{"compound": "Cs2CdHgBr6", "space_group": "P-3m1", "method": "PET-MAD-S 1.6 (machine-learned potential)", "remark": "doubtful: the cell and its end members may not have kept one structure", "excess enthalpy over a mechanical mixture of P63/mmc CsCdBr3 and P63/mmc CsHgBr3 [meV/atom]": 0.027}